{"formula": "TaSnS3Se", "sg": "P3m1", "xc": "r²SCAN+D3(BJ)", "density of states within about 0.4 eV of the Fermi energy [states/eV per atom]": 0.284}